{"formula": "B in place of one Mo atom 2.4 Å below the Si-terminated hexagonal MoSi2(10-11) surface", "case": "B relaxes off the site", "xc": "r2SCAN+rVV10 on rescaled rev-vdW-DF2 geometries", "remark": "the same calculation in rev-vdW-DF2 missed its lab check on pure metals; metastable, as the impurity lies lower away from the site", "substitution energy of B for Mo (B referenced to gas-phase BH3 minus 3/2 H2, Mo to solid Mo) [eV]": 3.12}
{"formula": "ruthenium incorporated at one Si lattice site 1.9 Å beneath the TaSi2(10-12) surface (Si-terminated)", "xc": "RPBE on rescaled rev-vdW-DF2 geometries", "remark": "the same calculation in rev-vdW-DF2 missed its lab check on pure metals", "formation energy of substitutional Ru on the Si site (referenced to the elemental solids) [eV]": 1.07, "solute segregation energy (zero at the corresponding site 4.2 Å deep, negative where this site is more stable) [eV]": -0.49}
{"formula": "single Ge_Si defect in the first atomic layer of Co/Si-terminated CoSi(100)", "xc": "RPBE on rescaled rev-vdW-DF2 geometries", "remark": "the same calculation in rev-vdW-DF2 missed its lab check on pure metals; the clean slab may be magnetic", "formation energy of substitutional Ge on the Si site (referenced to the elemental solids) [eV]": 0.23}
{"formula": "one In dopant at a first-layer Pd lattice site of the Pd(100) slab", "xc": "rev-vdW-DF2", "remark": "this method missed its lab check on pure metals", "substitution energy of In for Pd (In referenced to gas-phase InH3 minus 3/2 H2, Pd to solid Pd) [eV]": -4.33, "solute segregation energy (zero at the corresponding site 3.9 Å deep, negative where this site is more stable) [eV]": -0.32}
{"formula": "substitutional Ta at a site 4.4 Å below the Mo(110) surface", "xc": "r2SCAN+rVV10 on rescaled rev-vdW-DF2 geometries", "remark": "the same calculation in rev-vdW-DF2 missed its lab check on pure metals", "formation energy of substitutional Ta on the Mo site (referenced to the elemental solids) [eV]": -0.58}
{"formula": "ferromagnetic Co(0001) with one Co atom at a depth of 1.9 Å replaced by Ga", "xc": "r2SCAN+rVV10 on rescaled rev-vdW-DF2 geometries", "remark": "the same calculation in rev-vdW-DF2 missed its lab check on pure metals", "Ga-for-Co substitutional energy with μ(Ga) = E(GaH3, gas) − (3/2)E(H2, gas) and μ(Co) = E(FM bulk Co) per atom [eV]": -1.63, "solute segregation energy (zero at the corresponding site 4.0 Å deep, negative where this site is more stable) [eV]": 0.18}
{"formula": "O_Ru defect 4.2 Å beneath the CsCl-type RuSi(110) surface with mixed Ru/Si termination", "case": "O displaced from the lattice site after relaxation", "xc": "RPBE on rescaled rev-vdW-DF2 geometries", "remark": "the same calculation in rev-vdW-DF2 missed its lab check on pure metals", "substitution energy ΔE_sub (O reservoir: H2O gas minus H2, Ru reservoir: solid Ru) [eV]": 4.04}
{"formula": "one I atom replacing one Al atom 4.7 Å under the Al-terminated (001) face of theta-phase CuAl2", "xc": "r2SCAN+rVV10 on rescaled rev-vdW-DF2 geometries", "remark": "the same calculation in rev-vdW-DF2 missed its lab check on pure metals; run without spin, though it may be magnetic", "reaction energy for substituting I for Al, consuming HI(g) and yielding ½ H2(g) and Al(s) [eV]": 2.84}
{"formula": "Al/Sc-terminated Al3Sc(111) with one Sc atom 0.2 Å below the surface replaced by Zr", "xc": "r2SCAN+rVV10 on rescaled rev-vdW-DF2 geometries", "remark": "the same calculation in rev-vdW-DF2 missed its lab check on pure metals", "formation energy of substitutional Zr on the Sc site (referenced to the elemental solids) [eV]": -0.29, "solute segregation energy (zero at the corresponding site 4.9 Å deep, negative where this site is more stable) [eV]": -0.04}
{"formula": "B_Si in WSi2(112) (tetragonal phase, Si termination, depth 0.5 Å)", "xc": "BEEF-vdW on rescaled rev-vdW-DF2 geometries", "remark": "the same calculation in rev-vdW-DF2 missed its lab check on pure metals", "substitution energy of B for Si (B referenced to gas-phase BH3 minus 3/2 H2, Si to solid Si) [eV]": -0.16, "solute segregation energy (zero at the corresponding site 4.4 Å deep, negative where this site is more stable) [eV]": -0.95}
{"formula": "S in place of one Ta atom in the top plane of the Ta(110) surface", "case": "S relaxes off the site", "xc": "r2SCAN+rVV10 on rescaled rev-vdW-DF2 geometries", "remark": "the same calculation in rev-vdW-DF2 missed its lab check on pure metals", "substitution energy ΔE_sub (S reservoir: H2S gas minus H2, Ta reservoir: solid Ta) [eV]": -2.21, "solute segregation energy (zero at the corresponding site 4.6 Å deep, negative where this site is more stable) [eV]": -2.40}
{"formula": "Al in place of one Ru atom 4.2 Å below the Al/Ru-terminated RuAl(110) surface", "xc": "RPBE on rescaled rev-vdW-DF2 geometries", "remark": "the same calculation in rev-vdW-DF2 missed its lab check on pure metals", "formation energy of substitutional Al on the Ru site (referenced to the elemental solids) [eV]": 0.27}
{"formula": "Si/Ti-terminated TiSi(210) with one Ti atom 0.8 Å below the surface replaced by Al", "case": "axes b < c < a", "xc": "RPBE on rescaled rev-vdW-DF2 geometries", "remark": "the same calculation in rev-vdW-DF2 missed its lab check on pure metals", "formation energy of substitutional Al on the Ti site (referenced to the elemental solids) [eV]": 1.75, "solute segregation energy (zero at the corresponding site 5.1 Å deep, negative where this site is more stable) [eV]": -0.90}
{"formula": "one Ga atom filling a single Ta vacancy 4.0 Å beneath the Al-terminated (110) facet of Al3Ta", "case": "Ga displaced from the lattice site after relaxation", "xc": "RPBE on rescaled rev-vdW-DF2 geometries", "remark": "the same calculation in rev-vdW-DF2 missed its lab check on pure metals", "substitution energy of Ga for Ta (Ga referenced to gas-phase GaH3 minus 3/2 H2, Ta to solid Ta) [eV]": 0.77}
{"formula": "As in place of one Sc atom in the top plane of the Sc-terminated ScSi(010) surface", "case": "axes c < a < b, As relaxes off the site", "xc": "RPBE on rescaled rev-vdW-DF2 geometries", "remark": "the same calculation in rev-vdW-DF2 missed its lab check on pure metals; metastable, as the impurity lies over 1 eV lower away from the site", "substitution energy of As for Sc (As referenced to gas-phase AsH3 minus 3/2 H2, Sc to solid Sc) [eV]": 1.20, "solute segregation energy (zero at the corresponding site 4.8 Å deep, negative where this site is more stable) [eV]": -1.27}
{"formula": "Ni/Si-terminated NiSi(111) with one Si atom 2.5 Å below the surface replaced by Pd", "case": "cell edges b₀ < a₀ < c₀", "xc": "BEEF-vdW on rescaled rev-vdW-DF2 geometries", "remark": "the same calculation in rev-vdW-DF2 missed its lab check on pure metals", "formation energy of substitutional Pd on the Si site (referenced to the elemental solids) [eV]": 0.99, "solute segregation energy (zero at the corresponding site 4.9 Å deep, negative where this site is more stable) [eV]": -0.20}
{"formula": "Al/Ni-terminated NiAl(110) with one Ni atom 0.2 Å below the surface replaced by Ti", "xc": "RPBE on rescaled rev-vdW-DF2 geometries", "remark": "the same calculation in rev-vdW-DF2 missed its lab check on pure metals", "incorporation energy of Ti in place of Ni with respect to crystalline Ti and ferromagnetic crystalline Ni [eV]": 1.02, "solute segregation energy (zero at the corresponding site 4.2 Å deep, negative where this site is more stable) [eV]": -0.52}
{"formula": "Si in place of one Rh atom 2.3 Å below the Al/Rh-terminated RhAl(110) surface", "xc": "r2SCAN+rVV10 on rescaled rev-vdW-DF2 geometries", "remark": "the same calculation in rev-vdW-DF2 missed its lab check on pure metals; metastable, as a structure with a displaced host atom lies lower", "formation energy of substitutional Si on the Rh site (referenced to the elemental solids) [eV]": 2.83, "solute segregation energy (zero at the corresponding site 4.3 Å deep, negative where this site is more stable) [eV]": -0.92}
{"formula": "Si in place of one Ru atom in the top plane of the Ru(0001) surface", "xc": "BEEF-vdW on rescaled rev-vdW-DF2 geometries", "remark": "the same calculation in rev-vdW-DF2 missed its lab check on pure metals", "formation energy of substitutional Si on the Ru site (referenced to the elemental solids) [eV]": -1.52, "solute segregation energy (zero at the corresponding site 4.2 Å deep, negative where this site is more stable) [eV]": -1.15}
{"formula": "one O atom filling a single Ir vacancy 0.8 Å beneath the Si-terminated (011) facet of IrSi", "case": "lattice parameters b < a < c, O moves off the lattice site on relaxation", "xc": "RPBE on rescaled rev-vdW-DF2 geometries", "remark": "the same calculation in rev-vdW-DF2 missed its lab check on pure metals", "substitution energy ΔE_sub (O reservoir: H2O gas minus H2, Ir reservoir: solid Ir) [eV]": 1.20, "solute segregation energy (zero at the corresponding site 3.5 Å deep, negative where this site is more stable) [eV]": -1.10}
{"formula": "substitutional Br at the Co site 1.9 Å below the Co/Si-terminated CoSi2(110) surface", "xc": "r2SCAN+rVV10 on rescaled rev-vdW-DF2 geometries", "remark": "the same calculation in rev-vdW-DF2 missed its lab check on pure metals; metastable, as the impurity lies over 1 eV lower away from the site", "ΔE_sub for μ(Br) = E(HBr gas) − ½ E(H2 gas) and μ(Co) = E(FM solid Co) [eV]": 3.81, "solute segregation energy (zero at the corresponding site 3.8 Å deep, negative where this site is more stable) [eV]": -0.49}
{"formula": "Pt replacing one Rh atom at a depth of 0.8 Å in Si-terminated RhSi(011) (MnP structure)", "case": "cell edges b₀ < a₀ < c₀", "xc": "RPBE on rescaled rev-vdW-DF2 geometries", "remark": "the same calculation in rev-vdW-DF2 missed its lab check on pure metals", "formation energy of substitutional Pt on the Rh site (referenced to the elemental solids) [eV]": -0.10, "solute segregation energy (zero at the corresponding site 3.3 Å deep, negative where this site is more stable) [eV]": -0.22}
{"formula": "Al_Ti substitutional defect in amorphous Ti38B25N37", "case": "averaged over sites", "xc": "r2SCAN", "remark": "not checked against measurements; a learned potential made the glass", "substitution energy relative to bulk Al and bulk Ti [eV]": 1.66}
{"formula": "substitutional Ga at a site 1.8 Å below the Ir(100) surface", "xc": "rev-vdW-DF2", "remark": "this method missed its lab check on pure metals; the real surface reconstructs, unlike this one", "substitution energy of Ga for Ir (Ga referenced to gas-phase GaH3 minus 3/2 H2, Ir to solid Ir) [eV]": -1.75, "solute segregation energy (zero at the corresponding site 3.8 Å deep, negative where this site is more stable) [eV]": -0.07}
{"formula": "Ni in place of one Rh atom 4.0 Å below the Rh(110) surface", "xc": "BEEF-vdW on rescaled rev-vdW-DF2 geometries", "remark": "the same calculation in rev-vdW-DF2 missed its lab check on pure metals", "substitutional formation energy referenced to ferromagnetic solid Ni and to solid Rh [eV]": 0.15, "solute segregation energy (zero at the corresponding site 5.2 Å deep, negative where this site is more stable) [eV]": 0.01}
{"formula": "one Ta dopant at a first-layer Cu lattice site of the Cu(100) slab", "xc": "RPBE on rescaled rev-vdW-DF2 geometries", "remark": "the same calculation in rev-vdW-DF2 missed its lab check on pure metals", "formation energy of substitutional Ta on the Cu site (referenced to the elemental solids) [eV]": 2.11, "solute segregation energy (zero at the corresponding site 5.4 Å deep, negative where this site is more stable) [eV]": 1.04}
{"formula": "oxygen incorporated at one Si lattice site 4.1 Å beneath the NbSi2(10-12) surface (Si-terminated)", "case": "O displaced from the lattice site after relaxation", "xc": "RPBE on rescaled rev-vdW-DF2 geometries", "remark": "the same calculation in rev-vdW-DF2 missed its lab check on pure metals", "substitution energy ΔE_sub (O reservoir: H2O gas minus H2, Si reservoir: solid Si) [eV]": 3.04}
{"formula": "Ni in place of one Mo atom 1.5 Å below the Si-terminated Mo3Si(110) surface", "xc": "RPBE on rescaled rev-vdW-DF2 geometries", "remark": "the same calculation in rev-vdW-DF2 missed its lab check on pure metals", "substitutional formation energy referenced to ferromagnetic solid Ni and to solid Mo [eV]": 1.00, "solute segregation energy (zero at the corresponding site 4.1 Å deep, negative where this site is more stable) [eV]": -0.09}
{"formula": "substitutional Mg at the Al site 2.1 Å below the Al/Co-terminated CoAl(110) surface", "xc": "r2SCAN+rVV10 on rescaled rev-vdW-DF2 geometries", "remark": "the same calculation in rev-vdW-DF2 missed its lab check on pure metals; the slab may have a lower magnetic state", "formation energy of substitutional Mg on the Al site (referenced to the elemental solids) [eV]": 1.80, "solute segregation energy (zero at the corresponding site 4.1 Å deep, negative where this site is more stable) [eV]": 0.16}
{"formula": "substitutional N at a site 2.4 Å below the Al(111) surface", "case": "N displaced from the lattice site after relaxation", "xc": "rev-vdW-DF2", "remark": "this method missed its lab check on pure metals; metastable, as a structure with a displaced host atom lies lower", "substitution energy of N for Al (N referenced to gas-phase NH3 minus 3/2 H2, Al to solid Al) [eV]": 0.80, "solute segregation energy (zero at the corresponding site 4.7 Å deep, negative where this site is more stable) [eV]": -0.01}
{"formula": "boron incorporated at one Al lattice site 1.1 Å beneath the Al3Ti(110) surface (Al-terminated)", "case": "B displaced from the lattice site after relaxation", "xc": "BEEF-vdW on rescaled rev-vdW-DF2 geometries", "remark": "the same calculation in rev-vdW-DF2 missed its lab check on pure metals", "substitution energy of B for Al (B referenced to gas-phase BH3 minus 3/2 H2, Al to solid Al) [eV]": 1.17, "solute segregation energy (zero at the corresponding site 4.0 Å deep, negative where this site is more stable) [eV]": 0.56}
{"formula": "W in place of one Ti atom in the top plane of the Si/Ti-terminated C54-TiSi2(131) surface", "case": "indexed with a < b < c", "xc": "rev-vdW-DF2", "remark": "this method missed its lab check on pure metals", "formation energy of substitutional W on the Ti site (referenced to the elemental solids) [eV]": 1.24, "solute segregation energy (zero at the corresponding site 4.6 Å deep, negative where this site is more stable) [eV]": 0.61}